We ran r²SCAN on a substitutional nickel atom in elemental silicon (Si) (overall spin moment 1 μB when the defect charge is -1, 2 μB when it is -2) (remark: the spin is unsure; one charge would lose its carrier to a band; this method missed its lab check) and found that its ε(2−/−) − Ev is 0.87 eV and its Ec − ε(2−/−) is -0.09 eV. In the lab, Si (Fd-3m) shows a defect level above the valence band of 0.76 eV (for Ni, acceptor, second of two levels) and a defect level below the conduction band of 0.08 eV (for Ni, double acceptor, substitutional Ni, activation energy, DLTS).
We ran LAK on r2SCAN geometries on a Zn atom (bonded to 4 O; 3.42 Å from the defect) at an O vacancy holding one H (charge +1; as H on metal; the missing O was bonded to 1 In, 1 Ga and 2 Zn; nearest metals Ga at 1.9 Å, Zn at 2.0 Å, In at 2.5 Å, Zn at 2.6 Å and Zn at 3.3 Å) in amorphous mixed oxide of indium, gallium and zinc in the atomic proportions 1:1:4 (remark: such values missed their lab check; a learned potential made the glass) and found that its ⁶⁷Zn C_Q is -20.0 MHz.
We ran LAK on r2SCAN geometries on an In atom (bonded to 6 O; 2.63 Å from the defect) at interstitial H (charge -1; as H on metal; nearest metals In at 1.8 Å, Ga at 2.4 Å, In at 2.6 Å, In at 3.2 Å and Zn at 3.4 Å) in amorphous mixed oxide of indium, gallium and zinc in the atomic proportions 2:1:1 (remark: such values missed their lab check, which had only other elements; a learned potential made the glass; usually not the lowest form at this charge; includes a lasting rearrangement of the glass; the sign means little, as η is near 1) and found that its ¹¹⁵In nuclear quadrupole coupling constant (C_Q) is 229 MHz.
We ran detailed balance with unit sticking on r2SCAN+rVV10//rev-vdW-DF2 on SiF₃I adsorbed on CoSi(100) exposing both Co and Si atoms (remark: the same calculation in rev-vdW-DF2 missed its lab check on binding energies; the slab's lower magnetic state isn't used) and found that its log10 of the desorption rate constant in s⁻¹ at 200 °C is 7.9, its log10 of the desorption rate constant in s⁻¹ at 300 °C is 9.3 and its log10 of the desorption rate constant in s⁻¹ at 400 °C is 10.2.
When HfO₂:N in the monoclinic P21/c phase, N on 3.12% of the anion sublattice, compensating V_O on 1.56% of sites (epitaxially matched to polar-phase (111) at +2% in-plane biaxial strain, oriented to minimize its own energy, Hf₃₂O₆₁N₂ cell) is calculated with DFT-LDA (remark: not checked against measurements), the minimum pseudocubic lattice parameter is 4.893 Å, the intermediate axis length of the pseudocubic unit cell is 5.056 Å and the longest edge of the pseudocubic cell is 5.260 Å.
When the gas-phase dissociative ionization e⁻ + SiCl2(OH) → SiCl(OH)⁺ + Cl + 2 e⁻ is calculated with PBE0-D3(BJ)//ωB97X-D3(BJ) (remark: not checked against measurements), the thermodynamic threshold energy at 0 K is 12.14 eV.
We ran r2SCAN+rVV10 on wurtzite GaN with 2.08% Li and 4.17% Ti on the cation sublattice (fully relaxed Ga₄₅Ti₂LiN₄₈ supercell, one special quasi-random structure) (remark: not checked against measurements) and found that its electromechanical coupling coefficient k_t² is 1.8 %.
When a Zn atom (bonded to 5 O; to 4 O without the defect; 3.89 Å from the defect) at an O vacancy (charge +2; the missing O was bonded to 2 Ga and 1 Zn; nearest metals Zn at 1.9 Å, Ga at 2.1 Å, Ga at 2.7 Å, In at 3.6 Å and Ga at 3.8 Å) in amorphous InGaZnO4 is calculated with LAK on r2SCAN geometries (remark: such values missed their lab check; a learned potential made the glass; includes a lasting rearrangement of the glass; the sign means little, as η is near 1), the ⁶⁷Zn C_Q is 13.2 MHz.
When NH3 adsorbed on zinc-blende ZnS(110), with one H2S for each top Zn, a third of them split into SH and H (coverage 0.82 per nm², reacted: NH4 (with H from the surface, unbound)) is calculated with HSE06-D3//r2SCAN+rVV10 (remark: not checked against measurements; the surface is metastable, as it has a lower form; other products may be lower), the E_ads for reactive adsorption from the gas phase (negative if exothermic) is -0.97 eV.
We ran HSE on Ge on N's site in wurtzite AlN in P63mc (charge +1, spin 1, about Cs symmetry, nucleus: Al with 3 N at 1.84 to 1.87 Å and 1 Ge at 2.32 Å, 2.32 Å from the atom with the most spin, mean of 2 alike) (remark: the isotropic part lacks core polarization) and found that its ²⁷Al isotropic hyperfine coupling constant is 31.2 MHz and its ²⁷Al anisotropic hyperfine constant b (A∥ = a + 2b) is 8.36 MHz.
When a surface Si atom (bonded to 4 Ni and Si, and to Se of the adsorbate; 0.1 Å above the adsorbate-free surface's top heavy atom) beside reacted H2Se (split into Se (on Ni and Si) and 2 × H (on Si)) on clean NiSi(010) slab (Miller indices referred to the Pnma cell with b shortest) (coverage 0.89 × 10¹⁴ cm⁻²) is calculated with PBEsol ΔSCF on r2SCAN+rVV10 geometries (remark: its lab check passed, but had no case like this; the thin slab distorts; the surface is metastable, as it has a lower form; other products may be lower), the binding energy of the Si 2p3/2 photoemission line (zero at the Fermi level, calibrated using one measured line) is 99.77 eV and the Si 2p3/2 binding energy shift relative to the substrate peak is 0.00 eV.
When TiH(NH) adsorbed on TiN(100) exposing both N and Ti atoms is calculated with rev-vdW-DF2, the Bader net charge Q_ads is -0.32 e, the ΔΦ (after minus before adsorption) at one adsorbate per 1.07 nm² is 0.27 eV and the highest harmonic vibrational frequency of the adsorbate is 3423 cm-1.
When dissociative ionization of gaseous AlCl(OH₂) by electron impact to give AlCl + H₂O⁺ + 2 e⁻ is calculated with r2SCAN-D4//ωB97X-D3(BJ) (remark: not checked against measurements), the thermodynamic threshold energy at 0 K is 12.69 eV.
When cyclo[CH2CH2CH2CH2CH2] adsorbed on Al/Co-terminated CoAl(110) is calculated with rev-vdW-DF2, the longest carbon-carbon bond length in the adsorbate is 1.56 Å.
When the reaction Ru(dmbd)(CO)3 → Ru(dmbd)(CO)2* + CO* (Ru(dmbd)(CO)3 = tricarbonyl(2,3-dimethylbutadiene)ruthenium) at a full inhibitor layer of pyridine (bound by pyridine → C5H4N* + ½ H2; 4.7 per nm²) on clean (111) surface of copper (lateral cell area: 1.48 nm²) is calculated with optB88-vdW//r2SCAN+rVV10 (remark: not checked against measurements; from a constrained structure, not a true saddle), the transition-state level, with the zero of energy at the separated reactants is 2.63 eV and the activation energy from the adsorbed state is 3.28 eV.
We ran HSE06 + one-dimensional multiphonon theory on yttrium incorporated on the lanthanum sublattice in A-lanthanum sesquioxide (overall spin moment 0 μB when the defect charge is 0, 1 μB when it is -1) (remark: from an extrapolated curve; such values missed their lab check badly, and real capture can be far faster) and found that its direct NMP electron capture cross section, 300 K, charge state 0 is 1.8e-16 cm², its direct NMP electron capture cross section, 150 K, charge state 0 is 7.4e-18 cm², its direct NMP electron capture cross section, 450 K, charge state 0 is 6.6e-16 cm², its nonradiative electron capture coefficient at room temperature, direct multiphonon emission, for a center initially in charge state 0 is 2.1e-09 cm³/s and its local Arrhenius activation energy of the electron-capture cross-section σn at about 300 K, trap charge 0 before capture is 0.10 eV.
We ran r2SCAN+rVV10 on a free-standing (210) film of 4 cation layers cut from brookite (Pbca) TiO2 (indexed on a 9.2 × 5.4 × 5.1 Å cell, bare) (remark: not checked against measurements) and found that its tensile (+) or compressive (−) surface stress along the cell's 5.12 Å axis is -3.04 N/m, its surface stress f⊥ (perpendicular to the 5.12 Å cell edge, positive for tension) is 0.06 N/m and its absolute shear surface stress along the 5.12 Å lattice vector is 0.00 N/m.
When the reaction Cu(acac)2* → Cu(CH3C(O)CHC(CH2)O)(acac)* + H* on Al-terminated θ-CuAl2(001) precovered with 21.9 Cu per nm² (1.83 nm² cell, acac: acetylacetonate) is calculated with harmonic transition-state theory on rev-vdW-DF2 (remark: this method missed its lab check on clean surfaces' barriers; the surface itself rearranges; the layer rearranges into a lower form than its reference; an adsorbed state may be short-lived; it may split as it lands; counts from the reactant's rearranged layer; the top may be too high, as its layer is in a higher form than the reactant's; the layer is metastable; may be too fast, as any rise to the separated fragments isn't counted), the base-10 logarithm of the forward reaction rate constant in s⁻¹ at 200 °C is 3.1, the base-10 logarithm of the forward reaction rate constant in s⁻¹ at 300 °C is 4.6 and the base-10 logarithm of the forward reaction rate constant in s⁻¹ at 400 °C is 5.7.
When an isolated neutral Rb–Nb atom pair (lowest state found, E(AB) − E(A) − E(B)) is calculated with scalar-relativistic CCSD(T) (remark: not checked against measurements; less sure, as one determinant describes the pair poorly), the interatomic potential at 2.2 Å is 1.429 eV, the interatomic potential at 2.4 Å is 0.525 eV, the interatomic potential at 2.6 Å is -0.104 eV and the interatomic potential at 2.8 Å is -0.545 eV.
We ran HSE06 on r2SCAN geometries on a Ga atom (with a share of the trapped electrons; neighbours O at 1.89, 1.98 and 2.07 Å; nearest metal Ga at 2.64 Å; 1.42 Å from the defect) at an O vacancy (charge 0; the missing O was bonded to 3 Ga; nearest metals Ga at 1.4 Å, Ga at 1.6 Å, Ga at 2.3 Å, Zn at 3.2 Å and Ga at 3.3 Å) in amorphous ternary oxide containing gallium and zinc in a mole ratio of 2 to 1 (remark: such values missed their lab check; a learned potential made the glass; the sign means little, as η is near 1) and found that its nuclear quadrupole coupling constant C_Q of ⁷¹Ga is -30.9 MHz and its asymmetry parameter of the nuclear quadrupole interaction is 0.99.
When the band of the symmetric Si-C stretch of CH3 bonded to Si (one mode per cell) at the reacting site after the step O-H* + SiMe3(NMe2) → O-SiMe3* + HNMe2 on hydroxylated MgO(111), with 13.1 bridging OH per nm² (lateral cell size 0.9 nm²) is calculated with r2SCAN+rVV10 (remark: such values missed their lab check in r2SCAN+rVV10; the product may have lower forms), the ν̃_harm is 617 cm-1 and the harmonic frequency with H replaced by D is 553 cm-1.
When the reaction Ru(dmbd)(CO)3 → Ru(dmbd)(CO)2* + CO (Ru(dmbd)(CO)3 = tricarbonyl(2,3-dimethylbutadiene)ruthenium) at a full inhibitor layer of acetic acid (bound by AcOH + NH2* → C2H3O2* + NH3; 4.3 per nm²) on a-Si₃N₄ surface bearing 4.3 NH₂ groups and 4.3 NH groups per nm² (lateral cell area: 1.16 nm²) is calculated with r2SCAN+rVV10 (remark: a spectator ligand has slipped on or left its metal; one patch of a glass that a learned potential made; the slab has a lower form), the qB(reacting N, TS) from Bader charge analysis is -1.88 e, the qB(reacting Ru, TS) from Bader charge analysis is 0.88 e and the qB(reacting C, TS) from Bader charge analysis is 1.15 e.
We ran transition-state theory on ωB97M-V//r2SCAN+rVV10 on Mo(CO)6 adsorbed on a full inhibitor layer of bis(dimethylamino)dimethylsilane (bound by SiMe2(NMe2)2 + H* → SiC4H12N* + C2H7N; 1.8 per nm²) on OH-terminated amorphous Al₂O₃ (7.2 OH nm⁻²) (A = 1.11 nm², P = 10 Pa) (remark: not checked against measurements; one patch of a glass that a learned potential made; the slab has a lower form; with estimated vibrations) and found that its log10 of the fractional coverage of physisorbed or chemisorbed intact molecules in equilibrium with the gas at 250 °C, not counting reactions is -7.8.
We ran transition-state theory on r2SCAN+rVV10 (no better than guessing on published processes) on the initial uptake of bis(tert-butylimido)bis(dimethylamido)molybdenum after the inhibitor butanethiol (100 Pa; a layer with a one-molecule gap in each cell wherever it stays) on TiN(100) (bare) versus OH-terminated a-SiO₂ at 4.1 per nm² (p_precursor = 10 Pa) (remark: this method missed its lab check on sticking probabilities; first steps on ideal surfaces, not a film's selectivity; one patch of a glass that a learned potential made; the slab has a lower form; this approach missed its lab check on selectivity; uptake on SiO2 may be too high; uptake on TiN(100) is rough) and found that its log₁₀ of the uptake-rate ratio of TiN(100) to SiO₂ at 150 °C is -67.5, its log₁₀ of the uptake-rate ratio of TiN(100) to SiO₂ at 250 °C is -56.7 and its log₁₀ of the uptake-rate ratio of TiN(100) to SiO₂ at 350 °C is -49.4.
We ran HISS on an O vacancy in amorphous In-Ga-Zn oxide (In:Ga:Zn = 1:4:1) (174-atom sample no. 3) (remark: a learned potential made the glass; not checked against measurements) and found that its depth of the thermodynamic transition level ε(+2/0) below the CBM, using the most stable site for each charge is 0.44 eV.
We ran r2SCAN ΔSCF on r2SCAN+rVV10 geometries on a Hf atom (in C9H17HfN2; bonded to 2 N and 5 C, and to 3 O of the surface) of the adsorbed product of the step HfCp(NMe2)3 → Hf(C5H5)(NMe2)2* + NMe2* on clean (1̄11)-oriented monoclinic HfO₂ surface (coverage 0.76 × 10¹⁴ cm⁻²) (remark: not checked against measurements; the product may have lower forms; less sure for a transition metal in a compound) and found that its Hf 4f7/2 CLS (reference: Hf coordinated to 3 N and 5 C in a free CpHf(NMe2)3 molecule) is 1.21 eV, its initial-state part of the Hf 4f7/2 shift (relative to Hf bonded to 3 N and 5 C in gaseous HfCp(NMe2)3) is 2.19 eV and its final-state (screening) part of the Hf 4f7/2 shift (relative to Hf bonded to 3 N and 5 C in gaseous HfCp(NMe2)3) is -0.98 eV.
When an isolated pair of neutral K and Sr atoms (lowest electronic state found, head-on collision, by centre-of-mass energy) is calculated with scalar-relativistic CCSD(T) (remark: not checked against measurements), the closest-approach distance at 1000 eV is 0.550 Å.
When the reaction cyclo[CH(O)CH2CH2CHCHCH]* → chd* + O* on Ru(0001) (chd: 1,3-cyclohexadiene) is calculated with rev-vdW-DF2 (remark: not checked against measurements), the ΔE_rxn (species adsorbed separately) is -0.85 eV.
We ran TASK on r2SCAN geometries on C2/m β-Ga₂O₃ with 8.33% Ta-for-Ga substitution (3.2×10²¹ dopants per cm³) (charge-neutral periodic doping, site bonded to 6 oxygen atoms, cell fixed to the undoped r2SCAN lattice, no spin-orbit interaction) (remark: not checked against measurements; dopant states pin the Fermi level, so the carrier count is an estimate) and found that its Fermi energy EF above the conduction-band minimum (CBM) is 1.193 eV.
We ran scalar-relativistic ωB97M-V on an isolated neutral Cu–As atom pair (lowest-lying state found, central collision (b = 0), energy in the centre-of-mass frame) (remark: not checked against measurements) and found that its closest-approach distance at 1 eV is 1.710 Å, its closest-approach distance at 3 eV is 1.621 Å, its closest-approach distance at 10 eV is 1.449 Å, its closest-approach distance at 30 eV is 1.240 Å, its closest-approach distance at 100 eV is 0.998 Å and its closest-approach distance at 300 eV is 0.791 Å.
When the reaction Co(CH3N(CH3)CH2CHN(CH3)CH3)Cl* → Co(CH3N(CH3)CH2CHN(CH3)CH3)* + Cl* on Co(0001) is calculated with rev-vdW-DF2, the breaking Co-Cl bond distance at the TS is 2.79 Å, the ν_imag of the transition state (magnitude, slab frozen) is 80 cm-1, the net Bader charge on the adsorbate in the activated complex is -0.44 e and the E_ZPE(TS) − E_ZPE(IS) is -0.01 eV.
When the gas-phase dissociative electron attachment e⁻ + Si(nPr)Cl → SiCl⁻ + nPr is calculated with PBE0-D3(BJ)//ωB97X-D3(BJ) (remark: not checked against measurements), the thermodynamic threshold energy at 0 K is 1.56 eV.